Computed values

MS1 run on Ta₄Rh (space group I4/m, no. 87), (110)-oriented surface, 15.1 Å film finished: work function = 3.97 eV
HSE06 run on TiCu2Al4 (space group R3m), (11-20) surface, 4.2 Å film finished: work function = 4.15 eV
HSE12s run on SrMgAgAl₂ (space group Imm2, no. 44), (010)-oriented surface, 4.5 Å film finished: work function = 2.99 eV
BEEF-vdW run on SrLa₂Cu₆ (space group P6/mmm, no. 191), (10-10)-oriented surface, 19.1 Å film finished: work function = 3.52 eV
HSE06 run on Nb₂WCrC₂ (space group P4mm, no. 99), (110)-oriented surface, 11.1 Å film finished: work function = 4.52 eV
PBEsol run on CaLaSe₂ (space group I4₁/amd, no. 141), (001)-oriented surface, 8.9 Å film (remark: doubtful) finished: work function = 2.47 eV
BEEF-vdW run on TaRuSi (space group Pnma, no. 62), (010)-oriented surface, 7.7 Å film finished: work function = 4.89 eV
HSE06 run on Ce2Si7 (space group Cmmm), (110) surface, 17.1 Å film finished: work function = 4.30 eV